Simulation summary

| crystal | symmetry | theory | remark | mean electron mass [m_e] |
|---|---|---|---|---|
| MgInGaTe4 | No. 82 | HSE | - | 0.17 |
| GaPSe4 | P-42c | r²SCAN+D3(BJ) | - | 0.74 |
| MgHgTe2 | Pmn21 | GGA-PBEsol | - | 0.07 |
| Ba2PtSe | R-3m | r²SCAN | - | 0.35 |
| Pb2TiF8 | No. 12 | rVV10 | doubtful | 4.53 |
| Ga3AlAs3Sb | No. 38 | GGA-PBEsol | doubtful: the gap is so narrow that the bands may be inverted | 0.04 |
| Ga3AlBN5 | No. 160 | TASK | - | 0.27 |
| AuSiAs | R3m | GGA-PBEsol | - | 0.15 |
| TiSi5C6 | No. 156 | MS-PBEl | - | 1.15 |
| Cd2MgZn3O6 | No. 1 | r²SCAN | - | 0.18 |
| Mg3BAsO3 | No. 194 | SOGGA | - | 0.10 |
| LiAg2AlF6 | No. 225 | r²SCAN | - | 0.48 |
| MgGa2SeSTe2 | No. 1 | r²SCAN | doubtful | 0.24 |
| KNaMgSiS4 | No. 23 | r²SCAN | - | 0.31 |
| InAlSe2 | P-1 | DFT-LDA | - | 0.19 |
| Na8Se3S | No. 221 | GGA-PBEsol | - | 0.24 |
| B5N4Sb | No. 82 | r²SCAN | - | 0.36 |
| Lu2CN2O2 | No. 194 | GGA-PBEsol | - | 0.62 |
| InGaAlP3 | No. 8 | GGA-PBEsol | doubtful | 0.35 |
| Ge5SSe2Te2 | No. 107 | rev-vdW-DF2 | - | 0.21 |
| Cs4Sn4BrCl11 | No. 6 | HSE | - | 0.90 |
| YZnAsO | R-3m | r²SCAN+D3(BJ) | doubtful | 0.37 |
| BAl3P3Sb | No. 38 | vdW-DF-cx | - | 0.34 |
| MgZn2Ga2O6 | R3m | r²SCAN+D3(BJ) | - | 0.26 |
| Bi4SSeTe4 | No. 8 | PBEsol+D3(BJ) | - | 0.10 |
| Cs2MgI4 | I4/mmm | GGA-PBEsol | - | 0.43 |
| TaBiO5 | No. 85 | vdW-DF3-opt2 | - | 0.50 |
| K2CdBr4 | No. 12 | r²SCAN | - | 0.37 |
| GaAl2B2As5 | R3m | mTASK | - | 0.21 |
| TiMnRhSn | F-43m | HSE | - | 1.85 |
| NaVOBr3Cl | No. 1 | r²SCAN+rVV10 | doubtful | 2.13 |
| YCoH6 | No. 166 | r²SCAN | - | 0.68 |